Crystal, Method, Remark, Dielectric constant κ (static)
amorphous Ge18Se5Si27Te50, r²SCAN, a learned potential made the glass, 13.369
amorphous Hf0.9Sr0.1OxNy (N/(N+O) = 0.17), r²SCAN, a learned potential made the glass, 19.468